HfNb$_6$MoN$_8$ (space group Pmm2, No. 25), tantalum on the niobium site (Ta$_{Nb}$) (site 3 of 6), 1 in 12 by DFT-r2SCAN → average DOS within approximately ±0.4 eV of the Fermi level 0.236 states/eV per atom
(001)-oriented TiPd$_2$ surface (space group I4/mmm, No. 139), 8.6 Å film by DFT-HSE06 → E$_{vac}$ − E$_F$ 4.68 eV
Ta$_6$NbN$_7$ (space group Amm2, No. 38), neutral native nitrogen interstitial (N$_{i}$), 28-atom cell, from the pure elements by PET-MAD-S 1.6 (machine-learned potential) → formation energy 4.76 eV
Li10Ga2SeS7 (space group Cm), close pair by OFR2 (remark: doubtful: it includes the strain energy of another functional's geometry) → pair interaction energy (negative = attractive) -0.027 eV
Zn2Mo3O8 (space group P63mc), Sn substituting for Zn (4-fold site), 1 in 4 by DFT-PBEsol (remark: doubtful: this method may have relaxed the cell to another structure than the given one) → average DOS within approximately ±0.4 eV of the Fermi level 0.211 states/eV per atom
ThIrAl (space group P31m, No. 157), nickel on the iridium site (Ni$_{Ir}$) (next to 3 Al and 6 Th), 1 in 9 by HISS → average DOS within approximately ±0.4 eV of the Fermi level 0.455 states/eV per atom
NpAsS (space group P4/nmm, No. 129), neutral sulfur on the arsenic site (S$_{As}$), 24-atom cell by DFT-PBEsol → average DOS within approximately ±0.4 eV of the Fermi level 1.719 states/eV per atom, spin polarization around the Fermi energy 86.55 %, largest on-site spin moment 3.252 μ_B
LuCuAl (space group P31m, No. 157), neutral aluminum on the lutetium site (Al$_{Lu}$), 27-atom cell, from the pure elements by r2SCAN+SOC → formation energy 1.32 eV